## Cu2CdGeS2Se2 (space group Fmm2), (001) in-plane biaxial strain of -2.4%
GGA-PBEsol results
energy relative to the unstrained cell: 6.301 meV/atom
mean in-plane stress, positive in tension: -2.043 GPa

## Rb2NaInI4 (space group P2/m), (100) in-plane biaxial strain of +1.5%
GGA-PBEsol results
energy relative to the unstrained cell: 0.861 meV/atom
mean in-plane stress, positive in tension: 0.215 GPa

## Zr2CO (space group R-3m), under uniaxial strain of +1% in the [0001] direction, other dimensions fixed
SevenNet-0 (machine-learned potential) results
energy relative to the unstrained cell: 1.064 meV/atom
uniaxial stress, positive in tension: 2.699 GPa

## perovskite bismuth indate (space group Pna2_1), (001) in-plane biaxial strain of +1.2%
r²SCAN results
energy relative to the unstrained cell: 2.342 meV/atom
mean in-plane stress, positive in tension: 2.218 GPa

## layered perovskite strontium orthotitanate, sheared by +3.6% between the [110] and [001] axes
PET-OMat-S (machine-learned potential) results
energy relative to the unstrained cell: 4.052 meV/atom
shear stress: 2.522 GPa

## Ba2SrPbPt2O6 (space group Cm), (010) in-plane biaxial strain of -1.6%
r²SCAN results
energy relative to the unstrained cell: 5.374 meV/atom
mean in-plane stress, positive in tension: -3.364 GPa

## In3Ga5P2As6 (space group R3m), sheared by +3.6% between the [1-100] and [0001] axes
GGA-PBEsol results
energy relative to the unstrained cell: 2.927 meV/atom
shear stress: 1.074 GPa

## Ca4Po3Te (space group Pm-3m), (001) in-plane biaxial strain of +3.6%
GGA-PBEsol results
energy relative to the unstrained cell: 21.94 meV/atom
mean in-plane stress, positive in tension: 2.693 GPa

## TlTeS (space group P1), +2.25% (001) biaxial strain, out-of-plane dimension fixed
GGA-PBEsol results
energy relative to the unstrained cell: 3.618 meV/atom
mean in-plane stress, positive in tension: 0.840 GPa

## InGa4P3Sb2 (space group R3m), +3% biaxial strain in the (0001) plane
r²SCAN results
energy relative to the unstrained cell: 19.00 meV/atom
mean in-plane stress, positive in tension: 3.897 GPa

## zircon-type yttrium orthovanadate, uniaxial [001] strain of +1.5%
GGA-PBEsol results
energy relative to the unstrained cell: 2.226 meV/atom
uniaxial stress, positive in tension: 3.727 GPa

## A15 Nb3Sn (space group Pm-3n), -2% uniaxial strain along [111]
MACE-MPA-0 (machine-learned potential) results
energy relative to the unstrained cell: 3.989 meV/atom
uniaxial stress, positive in tension: -3.314 GPa